With transition-state theory on ωB97M-V//r2SCAN+rVV10 (no better than guessing on published processes), we obtain for the initial uptake of methylsilane with no inhibitor on Si(110), with one H on each top Si atom versus amorphous SiO2 with 4.1 OH per nm² (precursor gas at 10 Pa) (remark: r2SCAN+rVV10 missed its lab check on sticking probabilities; first steps on ideal surfaces, not a film's selectivity; one patch of a glass that a learned potential made; the slab has a lower form; this approach missed its lab check on selectivity; uptake on H-terminated Si(110) may be too low) a log10 of the uptake rate on H-terminated Si(110) over that on SiO2 (400 °C) of -9.1, a log10 of the uptake rate on H-terminated Si(110) over that on SiO2 (500 °C) of -7.7 and a log10 of the uptake rate on H-terminated Si(110) over that on SiO2 (600 °C) of -6.7.